Simulation summary

Formula & Symmetry & Method & Result \\
\hline
TiNb3C4 & Cmmm & r2SCAN & spin polarization of the current (negative for minority spin) 0.00 %; ħω_p (minimum over directions) 6.21 eV; max. eigenvalue of the ωp tensor 6.35 eV; ρ × λ 9.1 10⁻¹⁶ Ω m²; ρλ figure of merit along the optimum axis 8.9 10⁻¹⁶ Ω m²; ρλ along the worst axis 9.2 10⁻¹⁶ Ω m² \\
SbTeSe4 & #10 & r2SCAN+rVV10 & spin polarization of the current (negative for minority spin) 0.00 %; rms Fermi velocity 4.34 10⁵ m/s; ħω_p (minimum over directions) 2.45 eV; ρ × λ 32.4 10⁻¹⁶ Ω m²; ρλ figure of merit along the optimum axis 28.6 10⁻¹⁶ Ω m²; ρλ along the worst axis 37.7 10⁻¹⁶ Ω m² \\
InSn2S4 & Cmmm & r2SCAN+rVV10 & spin polarization of the current (negative for minority spin) 0.00 %; rms Fermi velocity 7.31 10⁵ m/s; ħω_p (minimum over directions) 3.63 eV; ρ × λ 25.6 10⁻¹⁶ Ω m²; ρλ figure of merit along the optimum axis 21.5 10⁻¹⁶ Ω m²; ρλ along the worst axis 28.5 10⁻¹⁶ Ω m² \\
TlHfSe2 & #164 & r2SCAN+rVV10 & spin polarization of the current (negative for minority spin) 0.00 %; rms Fermi velocity 5.67 10⁵ m/s; ħω_p (minimum over directions) 2.73 eV; ρ × λ 20.9 10⁻¹⁶ Ω m²; ρλ figure of merit along the optimum axis 17.4 10⁻¹⁶ Ω m²; ρλ along the worst axis 35.0 10⁻¹⁶ Ω m² \\
Ir2TiAl & #139 & r2SCAN & spin polarization of the current (negative for minority spin) 65 %; ħω_p (minimum over directions) 1.69 eV; max. eigenvalue of the ωp tensor 4.46 eV; ρ × λ 13.9 10⁻¹⁶ Ω m²; ρλ figure of merit along the optimum axis 10.1 10⁻¹⁶ Ω m²; ρλ along the worst axis 56.9 10⁻¹⁶ Ω m² \\
TiTa2Mo & F-43m & r2SCAN & spin polarization of the current (negative for minority spin) 0.00 %; ħω_p (minimum over directions) 7.57 eV; max. eigenvalue of the ωp tensor 7.57 eV; ρ × λ 4.6 10⁻¹⁶ Ω m²; ρλ figure of merit along the optimum axis 4.6 10⁻¹⁶ Ω m²; ρλ along the worst axis 4.6 10⁻¹⁶ Ω m² \\
LiZr3Te6 & #162 & r2SCAN+rVV10 & spin polarization of the current (negative for minority spin) 0.00 %; rms Fermi velocity 4.68 10⁵ m/s; ħω_p (minimum over directions) 1.14 eV; ρ × λ 34.4 10⁻¹⁶ Ω m²; ρλ figure of merit along the optimum axis 24.7 10⁻¹⁶ Ω m²; ρλ along the worst axis 160.9 10⁻¹⁶ Ω m² \\
B2 RhAl & Pm-3m & r2SCAN & spin polarization of the current (negative for minority spin) 0.00 %; ħω_p (minimum over directions) 5.06 eV; max. eigenvalue of the ωp tensor 5.06 eV; ρ × λ 17.3 10⁻¹⁶ Ω m²; ρλ figure of merit along the optimum axis 17.3 10⁻¹⁶ Ω m²; ρλ along the worst axis 17.3 10⁻¹⁶ Ω m² \\
Li6TlSn3 & P21/m & r2SCAN & spin polarization of the current (negative for minority spin) 0.00 %; ħω_p (minimum over directions) 2.91 eV; max. eigenvalue of the ωp tensor 3.69 eV; ρ × λ 28.5 10⁻¹⁶ Ω m²; ρλ figure of merit along the optimum axis 23.7 10⁻¹⁶ Ω m²; ρλ along the worst axis 36.6 10⁻¹⁶ Ω m² \\
CaIrSi3 & I4mm & r2SCAN & spin polarization of the current (negative for minority spin) 0.00 %; ħω_p (minimum over directions) 4.14 eV; max. eigenvalue of the ωp tensor 4.86 eV; ρ × λ 15.8 10⁻¹⁶ Ω m²; ρλ figure of merit along the optimum axis 13.1 10⁻¹⁶ Ω m²; ρλ along the worst axis 17.7 10⁻¹⁶ Ω m² \\
alpha-MoGe2 & - & r2SCAN & spin polarization of the current (negative for minority spin) 0.00 %; ħω_p (minimum over directions) 1.26 eV; max. eigenvalue of the ωp tensor 1.31 eV; ρ × λ 101.0 10⁻¹⁶ Ω m²; ρλ figure of merit along the optimum axis 90.8 10⁻¹⁶ Ω m²; ρλ along the worst axis 108.4 10⁻¹⁶ Ω m² \\
Cu3GeH & Pm-3m & r2SCAN+rVV10 & spin polarization of the current (negative for minority spin) 0.00 %; rms Fermi velocity 10.37 10⁵ m/s; ħω_p (minimum over directions) 7.70 eV; ρ × λ 8.8 10⁻¹⁶ Ω m²; ρλ figure of merit along the optimum axis 8.8 10⁻¹⁶ Ω m²; ρλ along the worst axis 8.8 10⁻¹⁶ Ω m² \\
Ca3Au & #221 & r2SCAN & spin polarization of the current (negative for minority spin) 0.00 %; ħω_p (minimum over directions) 1.93 eV; max. eigenvalue of the ωp tensor 1.93 eV; ρ × λ 41.1 10⁻¹⁶ Ω m²; ρλ figure of merit along the optimum axis 41.1 10⁻¹⁶ Ω m²; ρλ along the worst axis 41.1 10⁻¹⁶ Ω m² \\
Sc2OsZn & P4/mmm & r2SCAN & spin polarization of the current (negative for minority spin) 0.00 %; ħω_p (minimum over directions) 4.42 eV; max. eigenvalue of the ωp tensor 5.32 eV; ρ × λ 12.4 10⁻¹⁶ Ω m²; ρλ figure of merit along the optimum axis 10.1 10⁻¹⁶ Ω m²; ρλ along the worst axis 14.0 10⁻¹⁶ Ω m² \\
Nb2Co3Ge & #194 & r2SCAN & spin polarization of the current (negative for minority spin) 14 %; ħω_p (minimum over directions) 2.44 eV; max. eigenvalue of the ωp tensor 4.05 eV; ρ × λ 15.8 10⁻¹⁶ Ω m²; ρλ figure of merit along the optimum axis 9.3 10⁻¹⁶ Ω m²; ρλ along the worst axis 24.3 10⁻¹⁶ Ω m² \\
BaAg8Al4 & #139 & r2SCAN & spin polarization of the current (negative for minority spin) 0.00 %; ħω_p (minimum over directions) 4.54 eV; max. eigenvalue of the ωp tensor 5.31 eV; ρ × λ 15.6 10⁻¹⁶ Ω m²; ρλ figure of merit along the optimum axis 12.8 10⁻¹⁶ Ω m²; ρλ along the worst axis 17.5 10⁻¹⁶ Ω m² \\